C₄H₁₀Se (P1), using the C₄H₁₀S cell parameters
functional: optB88-vdW
me*: 0.97 m_e